Computed values

GGA-PBEsol run on FeBi2SnO6(010) surface (P2_1/c), d_slab = 12.0 Å finished: surface energy γ = 0.69 J m⁻²
vdW-DF2 run on TlIn4I5 (R-3m), neutral vacancy on the I sublattice (site 3 of 3), 30-atom simulation cell finished: computed widest band gap in the vicinity of the Fermi level = 1.323 eV, computed HOMO-LUMO energy gap ΔEHL = 0.000 eV